{"formula": "YCu3Ga2", "sg": "P63/mmc", "case": "neutral Cu vacancy (12-fold site), simulation box of 36 atoms", "xc": "HSE06", "density of states within about 0.4 eV of the Fermi level [states/eV per atom]": 0.367}
{"formula": "LaFeCN", "sg": "P4/nmm", "case": "Mn on the Fe site, 1 of 8 replaced", "xc": "HSE06", "density of states within about 0.4 eV of the Fermi level [states/eV per atom]": 0.262, "spin polarisation near the Fermi level [%]": 25.21, "net spin moment of the cell [μB]": 17.82, "largest spin moment on one atom [μB]": 3.411}
{"formula": "Fe3Pt2Ni3", "sg": "P4mm", "case": "Cu on the Fe site (next to 6 Fe, 2 Ni and 4 Pt), 1 of 12 replaced", "xc": "r2SCAN", "density of states within about 0.4 eV of the Fermi level [states/eV per atom]": 0.719, "spin polarisation near the Fermi level [%]": -61.72, "net spin moment of the cell [μB]": 46.11, "largest spin moment on one atom [μB]": 3.271}
{"formula": "ordered Sn0.25Ge0.75", "sg": "Cm", "xc": "r2SCAN", "density of states within about 0.4 eV of the Fermi level [states/eV per atom]": 0.058}
{"formula": "ZrSc17As6P9S3", "sg": "P1", "xc": "vdW-DF-cx", "density of states within about 0.4 eV of the Fermi level [states/eV per atom]": 0.247}
{"formula": "Ba2Au2Al6Si3", "sg": "I4mm", "xc": "r2SCAN", "density of states within about 0.4 eV of the Fermi level [states/eV per atom]": 0.300}
{"formula": "La2Cr2CSi2", "sg": "I4/mmm", "xc": "r2SCAN", "density of states within about 0.4 eV of the Fermi level [states/eV per atom]": 0.740}
{"formula": "Ta2Nb2VN5", "sg": "P-6m2", "xc": "SOGGA", "density of states within about 0.4 eV of the Fermi level [states/eV per atom]": 0.151}
{"formula": "Mg4Pd5Au4", "sg": "C2/m", "xc": "r2SCAN", "density of states within about 0.4 eV of the Fermi level [states/eV per atom]": 0.329}
{"formula": "Hf2Zr2FeNiAs2", "sg": "Pm", "xc": "HSE06", "density of states within about 0.4 eV of the Fermi level [states/eV per atom]": 0.514}
{"formula": "Zr6FeGa2", "sg": "P-62m", "xc": "r2SCAN+SOC", "density of states within about 0.4 eV of the Fermi level [states/eV per atom]": 1.012}
{"formula": "FeAl6", "sg": "Cmcm", "case": "Sc substituting for Al (site 2 of 3), 1 in 24", "xc": "vdW-DF3-opt1", "density of states within about 0.4 eV of the Fermi level [states/eV per atom]": 0.350}
{"formula": "Mg3Y3IrCuZn", "sg": "P3", "case": "neutral Ir-on-Mg antisite, simulation box of 27 atoms", "xc": "optB88-vdW", "density of states within about 0.4 eV of the Fermi level [states/eV per atom]": 0.725}
{"formula": "ordered Ba0.5Sr0.5ZnSi0.5Sn0.5", "sg": "P3m1", "case": "neutral Zn interstitial, simulation box of 24 atoms", "xc": "r2SCAN", "density of states within about 0.4 eV of the Fermi level [states/eV per atom]": 0.304}
{"formula": "Ga6N5Sb", "sg": "Pm", "xc": "r2SCAN", "density of states within about 0.4 eV of the Fermi level [states/eV per atom]": 0.103}
{"formula": "La2WMoC3", "sg": "Cm", "case": "B on the C site (next to 1 Mo and 1 W), dopant: B, 6.67%", "xc": "HSE06", "density of states within about 0.4 eV of the Fermi level [states/eV per atom]": 0.341}